First-principles data

Q: What does DFT (r2SCAN) give for CaZn2O3 in Immm?
A: The hole mass (harmonic mean over directions) is 1.140 m_e, the shear modulus (Hill average) is 56.52 GPa, the Young's modulus (Hill average) is 149.3 GPa, the Poisson's ratio (Hill average) is 0.321 and the longitudinal speed of sound in a polycrystal is 6.377 km/s.

Task: estimate the vdW-DF3-opt1 result for tetragonal Ta2NbWCo8 in P-4m2.
Answer: density of states within about 0.4 eV of the Fermi level 1.505 states/eV per atom

Task: estimate the DFT-PBEsol result for tetragonal V3As2 in P4/m (biaxial ε_∥ = -1.5%, (110) plane).
Answer: density of states within about 0.4 eV of the Fermi level 0.809 states/eV per atom, spin polarisation near the Fermi level 8.93 %, largest spin moment on one atom 0.864 μB, energy relative to the unstrained cell 6.331 meV/atom and mean in-plane stress, positive in tension -4.689 GPa

Q: What does DFT-PBEsol give for Fe2Co5Ni3 in C2/m?
A: The density of states within about 0.2 eV of the Fermi level is 0.974 states/eV per atom, the spin polarisation near the Fermi level is -66.89 % and the largest spin moment on one atom is 2.577 μB.

Q: What does DFT-PBEsol give for Sc4ZrS in C2/c?
A: The density of states within about 0.4 eV of the Fermi level is 1.036 states/eV per atom.

Q: What does DFT (LDA) give for Sn4PbCdSe6 in C2/m (remark: doubtful: it includes the strain energy of another functional's geometry)?
A: The formation energy is -0.42 eV/atom.

Task: estimate the DFT-PBEsol result for BaGa2Al2O7 in R32 (remark: doubtful).
Answer: hole mass (harmonic mean over directions) 5.549 m_e

Q: What does r2SCANh give for Mg2CdS2Te in Cmc21?
A: The calculated band gap is 3.29 eV.

Q: What does DFT-PBEsol give for orthorhombic Fe5Al3 in Cmmm (uniaxially strained by +0.75% along [001])?
A: The volume is 11.2 Å³/atom.

Q: What does MS1 give for cubic MnCo in Pm-3m (uniaxial strain ∥ [001]: +4.5%, transverse dimensions constant)?
A: The magnetic moment is 2.05 μB/atom.

Task: estimate the r2SCAN+rVV10 result for rhombohedral SbCr2AlO6 in R3.
Answer: largest spin moment on one atom 2.586 μB

Q: What does PET-OMAD-S (machine-learned potential) give for tetragonal AgZn5 in P4/mmm (remark: without LO-TO splitting)?
A: The highest zone-center phonon is 197 cm-1.

Q: What does PBE+U give for KNi4O5F in Cmmm?
A: The lattice constant a is 5.495 Å, the lattice constant b is 5.564 Å and the lattice constant c is 8.354 Å.

Q: What does DFT-PBEsol give for orthorhombic Cs2PdO2 in Immm?
A: The bulk modulus is 58 GPa.

Q: What does DFT (r2SCAN) give for white tin (tin) (+4.5% shear, axes [110] and [001])?
A: The mean distance to the nearest neighbour is 3.032 Å, the shortest distance from Sn to its first shell of neighbours is 3.032 Å and the longest distance from Sn to its first shell of neighbours is 3.216 Å.

Task: estimate the MS-B86bl result for cubic Pb4SO3 in P-43m.
Answer: formation energy -0.59 eV/atom